{"formula": "ScHfN2F", "sg": "P-6m2", "xc": "DFT-LDA", "DOS within ~0.2 eV of EF [states/eV per atom]": 0.312}
{"formula": "AsMnPV", "sg": "P3m1, #156", "case": "at a pressure of 6 GPa", "xc": "WC", "DOS within ~0.2 eV of EF [states/eV per atom]": 0.688, "average Fermi velocity [10⁵ m/s]": 2.304, "degree of spin polarisation around EF [%]": 8.12, "maximum spin magnetic moment on a single atom [Bohr magnetons]": 1.606}
{"formula": "AgBPb", "sg": "P63/mmc", "xc": "PET-OMAD-S (machine-learned potential)", "ΔEf [eV/atom]": 1.15}
{"formula": "BST50", "sg": "P4/mmm, #123", "case": "under biaxial strain of -3% in the (110) plane", "xc": "rigid-ion Morse (force field)", "strain energy per atom [meV/atom]": 26.19, "average in-plane stress (tensile positive) [GPa]": -11.75}
{"formula": "Hf3Se8Sn", "sg": "P-3m1, #164", "xc": "PBE+D3(BJ)", "volume per atom [Å3/atom]": 24.6}
{"formula": "β-gallium(III) nitride", "case": "uniaxially strained by +2.4% along [001]", "xc": "GFN1-xTB (tight binding)", "softest optical mode frequency at q = 0 (negative if unstable) [1/cm]": 402.7}
{"formula": "Chevrel-phase LiMo6Se8", "sg": "R-3", "xc": "GGA-PBEsol", "volume per atom [Å3/atom]": 19.7}
{"formula": "Pb4S4SnTe", "sg": "R3m, #160", "case": "uniaxially strained by +1.5% along [010]", "xc": "PET-OMat-S (machine-learned potential)", "strain energy per atom [meV/atom]": 0.850, "uniaxial tensile stress (negative in compression) [GPa]": 0.668}
{"formula": "HgZnSe2", "sg": "R3m", "xc": "r²SCAN", "calculated band-gap energy [eV]": 0.34}
{"formula": "Al12Nb", "sg": "Im-3, #204", "xc": "GGA-PBE", "DOS within ~0.4 eV of EF [states/eV per atom]": 0.467}
{"formula": "Cd5ZnO6", "sg": "P-3m1", "case": "at 5 GPa", "xc": "DFT-LDA", "volume per atom [Å3/atom]": 11.5}
{"formula": "AlLaP2", "sg": "P3m1, #156", "xc": "GGA-PBEsol", "ρ_calc [g cm⁻³]": 3.504, "nearest-neighbor distance averaged over all atoms [Å]": 2.479, "cell parameter a [Å]": 4.145, "lattice parameter c [Å]": 7.256, "average nearest-neighbor distance at the 4-coordinate La site [Å]": 2.777}
{"formula": "NbO6Rb2Ta", "sg": "Fm-3m, #225", "xc": "GW (G0W0 from PBE)", "calculated minimum direct band gap [eV]": 2.489}
{"formula": "HfO6Pb2Zr", "sg": "P4/mmm, #123", "xc": "HSE06@PBE", "calculated band-gap energy [eV]": 3.48}
{"formula": "ordered Mg0.6Zn0.4S", "sg": "I4/mmm, #139", "xc": "SevenNet-l3i5 (machine-learned potential)", "softest optical mode frequency at q = 0 (negative if unstable) [1/cm]": -72.39}
{"formula": "CoLi2MnP2", "sg": "P-4m2, #115", "case": "under biaxial strain of -1% in the (001) plane", "xc": "PBE+rVV10L", "calculated band-gap energy [eV]": 0.00}